DFT results

Task: estimate the LAK on r2SCAN geometries result for an O atom (bonded to 2 Ga and 1 Zn; 2.64 Å from the defect) at an O vacancy holding one H (charge +1; as H on metal; the missing O was bonded to 2 In and 1 Ga; nearest metals Ga at 1.5 Å, In at 2.2 Å, In at 2.7 Å, Ga at 3.5 Å and Ga at 3.6 Å) in amorphous InGaZnO4 (cooled at 270 K/ps) (remark: such values missed their lab check; a learned potential made the glass).
Answer: C_Q (e²qQ/h) of ¹⁷O 5.22 MHz